Within DFT-PBEsol, GaScH₄F₂ (I4/mmm, #139) is found to have a lowest optical phonon at the zone centre (negative if imaginary) of -232.2 cm⁻¹.

Within DFT (LDA), C₂N₂Se₃ (Pnma, #62) is found to have a lowest optical phonon at the zone centre (negative if imaginary) of 34.09 cm⁻¹.

Within DFT-PBEsol, intermetallic TiCoCuIr (F-43m, #216) is found to have a lowest optical phonon at the zone centre (negative if imaginary) of 20.78 cm⁻¹.

intermetallic TiV₂Co (Immm, #71) was studied in MACE-MPA-0 (machine-learned potential), where its lowest optical phonon at the zone centre (negative if imaginary) equals 133.2 cm⁻¹.

Within MACE-MPA-0 (machine-learned potential), ZrInAl2 (P4/mmm) is found to have a lowest optical phonon at the zone centre (negative if imaginary) of 115.0 cm⁻¹.

Within SevenNet-l3i5 (machine-learned potential), the strontium hafnium lead oxide SrHfPb₂O₆ (P4mm, #99) is found to have a lowest optical phonon at the zone centre (negative if imaginary) of -72.73 cm⁻¹.

Within PET-OMAD-S (machine-learned potential), intermetallic TiIrCu₄ (F-43m, #216) is found to have a lowest optical phonon at the zone centre (negative if imaginary) of 87.17 cm⁻¹.

Within DFT-HSE06, Cu₂Sc₂GeSiSb₂ (P-4m2, #115) is found to have a lowest optical phonon at the zone centre (negative if imaginary) of 72.45 cm⁻¹.

Within MACE-MPA-0 (machine-learned potential), the zirconium molybdenum chromium nitride ZrMo₂CrN₄ (P3m1, #156) is found to have a lowest optical phonon at the zone centre (negative if imaginary) of 85.42 cm⁻¹.

Within DFT-PBEsol, the titanium rhodium zinc germanide TiRh₄Zn₂Ge (P4/mmm, #123) is found to have a lowest optical phonon at the zone centre (negative if imaginary) of 122.7 cm⁻¹.

intermetallic Cr₄Mg (I4/m, #87) was studied in PET-OMat-S (machine-learned potential), where its lowest optical phonon at the zone centre (negative if imaginary) equals 162.9 cm⁻¹.

InHfZr2N4 (P2/m) was studied in DFT-PBEsol, where its lowest optical phonon at the zone centre (negative if imaginary) equals 99.11 cm⁻¹.